DFT results

With HSE06-D3(BJ)//r2SCAN+rVV10, we obtain for the reaction Al* + 3 F* + 2 PEt3(g) → Al vacancy + AlF3(PEt3)2(g) at a top Al atom (originally bonded to 3 F and 3 O) on fluorinated α-Al2O3(0001), with 10.2 F per nm² (in a rebuilt form of the surface, 1.37 nm² cell) (remark: not checked against measurements; the surface has many rebuilt forms, and lower ones may exist) an overall reaction energy per atom removed of 2.14 eV. Calculations on the etch reaction MgO(s) + 2 HCl(g) + 2 THF(g) → MgCl2(THF)2(g) + H2O(g) of bulk crystalline MgO (space group Fm-3m) with r2SCAN+rVV10 yield an overall reaction energy per atom removed of -0.99 eV. Calculations on the etch reaction CrF3(s) + 2 Hhfac(g) → CrF(hfac)2(g) + 2 HF(g) of bulk crystalline CrF3 (space group R-3c) with r2SCAN+rVV10 yield an overall reaction energy per atom removed of 2.06 eV. With HSE06-D3(BJ)//r2SCAN+rVV10, we obtain for the reaction Zr* + 4 F* + 2 CH3COOH(g) → Zr vacancy + ZrF2(CH3COO)2(g) + 2 HF(g) at a top Zr atom (originally bonded to 6 F) on β-ZrF4(100) (1.54 nm² cell) (remark: r2SCAN+rVV10 missed its lab check on which materials etch) an overall reaction energy per atom removed of 3.31 eV. Calculations on the etch reaction LaF3(s) + 3 Htfac(g) → La(tfac)3(g) + 3 HF(g) (tfac = trifluoroacetylacetonate) of bulk crystalline LaF3 (space group P-3c1) with rev-vdW-DF2//r2SCAN+rVV10 (remark: only r2SCAN+rVV10 has a lab check's verdict) yield an overall reaction energy per atom removed of 3.28 eV. Calculations on the reaction Zr* + 4 F* + CF3COOH(g) → Zr vacancy + ZrF3(CF3COO)(g) + HF(g) at a top Zr atom (originally bonded to 6 F; already out on the surface, 6.4 Å from its lattice site) on fluorine-terminated m-ZrO2(-111) with a F surface density of 18.0 nm⁻² (in a rebuilt form of the surface, 1.33 nm² cell) with r2SCAN+rVV10 (remark: this method missed its lab check on which materials etch; the surface has many rebuilt forms, and lower ones may exist; the surface is metastable, as it has a lower form) yield an overall reaction energy per atom removed of 2.79 eV. Calculations on the reaction Ca* + 2 F* + CH3OH(g) → Ca vacancy + CaF(OCH3)(g) + HF(g) at a top Ca atom (originally bonded to 7 F) on CaF2(111) surface (1.52 nm² cell) with r2SCAN+rVV10 (remark: this method missed its lab check on which materials etch) yield an overall reaction energy per atom removed of 7.22 eV. Calculations on the reaction Zr* + 4 F* + 4 CF3COOH(g) → Zr(CF3COO)4(g) + 4 HF(g) at the added Zr atom (originally bonded to 6 F) on β-ZrF4(100) with one extra ZrF4 unit (1.54 nm² cell) with rev-vdW-DF2//r2SCAN+rVV10 (remark: r2SCAN+rVV10 missed its lab check on which materials etch) yield an overall reaction energy per atom removed of 2.36 eV. With rev-vdW-DF2//r2SCAN+rVV10, we obtain for the reaction La* + 3 HCl(g) + TMEDA(g) → La vacancy holding 3 H + LaCl3(TMEDA)(g) (TMEDA = tetramethylethylenediamine) at a top La atom (originally bonded to 6 O) on clean hexagonal La2O3(0001) surface (1.20 nm² cell) (remark: not checked against measurements) an overall reaction energy per atom removed of -2.94 eV. Calculations on the reaction Al* + 3 F* + N2H4(g) → AlF3(N2H4)(g) at the added Al atom (originally bonded to 5 F) on α-AlF3(01-12) decorated with a single added AlF3 unit (1.92 nm² cell) with ωB97M-V//r2SCAN+rVV10 (remark: not checked against measurements) yield an overall reaction energy per atom removed of 1.51 eV. With HSE06-D3(BJ)//r2SCAN+rVV10, we obtain for the reaction Mg* + 2 Cl* + 2 Hdmae(g) → Mg vacancy + Mg(dmae)2(g) + 2 HCl(g) (dmae = 2-dimethylaminoethoxide) at a top Mg atom (originally bonded to 5 Cl) on MgCl2(10-14) surface (1.56 nm² cell) (remark: r2SCAN+rVV10 missed its lab check on which materials etch) an overall reaction energy per atom removed of 3.83 eV. Calculations on the reaction Y* + 3 F* + HNMe2(g) → Y vacancy + YF2(NMe2)(g) + HF(g) at a top Y atom (originally bonded to 3 O and 3 F) on fluorinated bixbyite Y2O3(111), with 3.1 F per nm² (1.94 nm² cell) with RPBE//r2SCAN+rVV10 (remark: r2SCAN+rVV10 missed its lab check on which materials etch) yield an overall reaction energy per atom removed of 7.49 eV. With rev-vdW-DF2//r2SCAN+rVV10, we obtain for the reaction Pd* + 2 Cl* + 2 HBr(g) → Pd vacancy + PdBr2(g) + 2 HCl(g) at a top Pd atom (originally bonded to 4 Cl) on (110) facet of α-PdCl2 (1.55 nm² cell) (remark: r2SCAN+rVV10 missed its lab check on which materials etch; another spin state is close in energy) an overall reaction energy per atom removed of 4.03 eV. With ωB97M-V//r2SCAN+rVV10, we obtain for the reaction Mn* + 2 Cl* + 2 CH3OH(g) → Mn vacancy + Mn(OCH3)2(g) + 2 HCl(g) at a top Mn atom (originally bonded to 5 Cl) on MnCl2(10-14) surface (1.58 nm² cell) (remark: r2SCAN+rVV10 missed its lab check on which materials etch) an overall reaction energy per atom removed of 5.01 eV. With HSE06-D3(BJ)//r2SCAN+rVV10, we obtain for the reaction Cu* + 2 Cl* + 2 CF3COOH(g) → Cu vacancy + Cu(CF3COO)2(g) + 2 HCl(g) at a top Cu atom (originally bonded to 4 Cl) on CuCl2(001) surface (1.67 nm² cell) (remark: r2SCAN+rVV10 missed its lab check on which materials etch; a lower magnetic state may exist; its electronic state is in doubt) an overall reaction energy per atom removed of 3.95 eV. Calculations on the reaction Hf* + 4 F* + pyridine(g) → Hf vacancy + HfF4(py)(g) (py = pyridine) at a top Hf atom (originally bonded to 6 F) on amorphous HfOF2 model (1.39 nm² cell) with HSE06-D3(BJ)//r2SCAN+rVV10 (remark: not checked against measurements; one site of one small amorphous model) yield an overall reaction energy per atom removed of 1.42 eV.